With TM, we obtain for the (11-20) surface plane of HfZr2NbN4 [R3m, No. 160] (6.4 Å slab) a mean density of states in a window of roughly ±0.2 eV centred on E_F of 0.523 states/eV per atom. With PBEsol+D3, we obtain for the (1 0 0) surface plane of AuSnSb2 [Cmmm, No. 65] (11.8 Å slab) a mean density of states in a window of roughly ±0.2 eV centred on E_F of 0.524 states/eV per atom. Calculations on the (010) surface of Sc6Se5S [C2/m] (5.7 Å film) with DFT (LDA) yield a mean density of states in a window of roughly ±0.2 eV centred on E_F of 0.647 states/eV per atom. Calculations on Mn2ZnC [R-3m, No. 166] with DFT (r2SCAN) yield a mean density of states in a window of roughly ±0.2 eV centred on E_F of 0.460 states/eV per atom, an average v_F of 3.408 10⁵ m/s, a spin polarisation near the Fermi level of -40.82 % and a maximum spin magnetic moment on a single atom of 2.578 μ_B. With DFT-PBEsol, we obtain for the (001) surface of Ta4Pd [Fmmm] (11.1 Å film) a mean density of states in a window of roughly ±0.2 eV centred on E_F of 0.929 states/eV per atom. Calculations on the (1 1 0) surface plane of Ta2Mo3 [P4/mmm, No. 123] (4.5 Å slab) with DFT-PBEsol (remark: doubtful) yield a mean density of states in a window of roughly ±0.2 eV centred on E_F of 1.411 states/eV per atom. Calculations on the (10-10) surface plane of HfAuAl [P-62m, No. 189] (5.8 Å slab) with DFT (r2SCAN) yield a mean density of states in a window of roughly ±0.2 eV centred on E_F of 0.896 states/eV per atom. With DFT-PBEsol, we obtain for the (1 1 0) surface plane of SrCa2Au3 [P4/mmm, No. 123] (12.9 Å slab) a mean density of states in a window of roughly ±0.2 eV centred on E_F of 0.686 states/eV per atom. Calculations on the (1 0 0) surface plane of Au2InSn [Pmmn, No. 59] (6.4 Å slab) with DFT (r2SCAN) (remark: doubtful) yield a mean density of states in a window of roughly ±0.2 eV centred on E_F of 0.469 states/eV per atom. With DFT (r2SCAN), we obtain for a (010) film of HfAuN (ca. 10 Å thick, in the ordered crystal's own setting, outermost Au sites occupied by Cu) (remark: doubtful) a mean density of states in a window of roughly ±0.2 eV centred on E_F of 0.332 states/eV per atom. Calculations on the (0 1 0) surface plane of La2AlSi [Amm2, No. 38] (9.0 Å slab) with DFT (r2SCAN) yield a mean density of states in a window of roughly ±0.2 eV centred on E_F of 0.968 states/eV per atom. Calculations on a (110) film of Pd8ZnIn2 (ca. 12 Å thick, in the ordered crystal's own setting, outermost In sites occupied by Hg) with DFT (r2SCAN) yield a mean density of states in a window of roughly ±0.2 eV centred on E_F of 0.400 states/eV per atom. Calculations on the (100) surface of V5Cr [Cmmm] (8.3 Å film) with r²SCAN+rVV10 yield a mean density of states in a window of roughly ±0.2 eV centred on E_F of 1.350 states/eV per atom. With DFT (r2SCAN), we obtain for the (001) surface of Ca6Pt5Au [Immm] (7.3 Å film) (remark: doubtful) a mean density of states in a window of roughly ±0.2 eV centred on E_F of 0.259 states/eV per atom. With r²SCAN+rVV10, we obtain for Ti4CoAg [P4/mmm, No. 123] a mean density of states in a window of roughly ±0.2 eV centred on E_F of 0.581 states/eV per atom, a spin polarisation near the Fermi level of 7.10 % and a maximum spin magnetic moment on a single atom of 1.178 μ_B. With optPBE-vdW, we obtain for a (110) film of La5ScZn4 (thickness of about 8 Å, with substitution of the outermost Zn by Cu) a mean density of states in a window of roughly ±0.2 eV centred on E_F of 1.306 states/eV per atom. With DFT (r2SCAN), we obtain for the (1 0 1) surface plane of W2Co [I4/mcm, No. 140] (5.5 Å slab) a mean density of states in a window of roughly ±0.2 eV centred on E_F of 1.091 states/eV per atom. With rVV10, we obtain for a sheet of TaWS2Se2 [Cm] (1 layer) a mean density of states in a window of roughly ±0.2 eV centred on E_F of 0.531 states/eV per atom. Calculations on the (1 0 1) surface plane of Mg4ZnIn5 [P4/mmm, No. 123] (12.6 Å slab) with HISS (remark: doubtful) yield a mean density of states in a window of roughly ±0.2 eV centred on E_F of 0.338 states/eV per atom. With DFT (r2SCAN), we obtain for the (1 0 0) surface plane of SrLaCo [Cmcm, No. 63] (7.8 Å slab) a mean density of states in a window of roughly ±0.2 eV centred on E_F of 0.929 states/eV per atom, a spin polarisation near the Fermi level of -13.56 % and a maximum spin magnetic moment on a single atom of 1.677 μ_B. With r²SCAN+SOC, we obtain for the (1 0 0) surface plane of Mg5La6Ag [Cmmm, No. 65] (8.2 Å slab) a mean density of states in a window of roughly ±0.2 eV centred on E_F of 1.056 states/eV per atom. With DFT (r2SCAN), we obtain for the (100) surface of K2NaCdF6 [I4/m] (6.0 Å film) (remark: doubtful: the average over energy may be far from the value at the Fermi level itself, and can even change the other way) a mean density of states in a window of roughly ±0.2 eV centred on E_F of 1.189 states/eV per atom. With DFT (r2SCAN), we obtain for SnSi3C [Imm2] a mean density of states in a window of roughly ±0.2 eV centred on E_F of 0.061 states/eV per atom. Calculations on the (0 0 1) surface plane of Nb4InTe4Se4 [F-43m, No. 216] (16.5 Å slab) with BEEF-vdW yield a mean density of states in a window of roughly ±0.2 eV centred on E_F of 0.525 states/eV per atom. Calculations on the (1 1 0) surface plane of Nb2IrPd [P4/mmm, No. 123] (7.9 Å slab) with DFT-PBEsol yield a mean density of states in a window of roughly ±0.2 eV centred on E_F of 0.912 states/eV per atom. Calculations on a (0001) film of Fe7Ni2 (film thickness ~7 Å, {111}-oriented with respect to the parent cubic axes, Co in place of the outermost Fe) with hybrid DFT (HSE06) yield a mean density of states in a window of roughly ±0.2 eV centred on E_F of 0.285 states/eV per atom, a spin polarisation near the Fermi level of -3.64 % and a maximum spin magnetic moment on a single atom of 3.276 μ_B. Calculations on the (1 0 0) surface plane of Zr2TaGe2 [P4/mbm, No. 127] (10.4 Å slab) with hybrid DFT (HSE06) yield a mean density of states in a window of roughly ±0.2 eV centred on E_F of 0.567 states/eV per atom. Calculations on the (10-10) surface plane of Y6GaSb2 [P-62m, No. 189] (14.1 Å slab) with SG4 yield a mean density of states in a window of roughly ±0.2 eV centred on E_F of 1.248 states/eV per atom. With hybrid DFT (HSE06), we obtain for Sc2FeAg [P4/mmm, No. 123] a mean density of states in a window of roughly ±0.2 eV centred on E_F of 0.370 states/eV per atom and an average v_F of 6.374 10⁵ m/s. With hybrid DFT (HSE06), we obtain for TiNi2Ga [P4/mmm, No. 123] a mean density of states in a window of roughly ±0.2 eV centred on E_F of 0.514 states/eV per atom and an average v_F of 3.668 10⁵ m/s. With SOGGA, we obtain for the (0001) surface of RhPt4 [R-3m] (11.2 Å film) a mean density of states in a window of roughly ±0.2 eV centred on E_F of 1.912 states/eV per atom. Calculations on the (001) surface of Sc3MnC3 [Cmcm] (11.7 Å film) with DFT-PBEsol yield a mean density of states in a window of roughly ±0.2 eV centred on E_F of 0.564 states/eV per atom.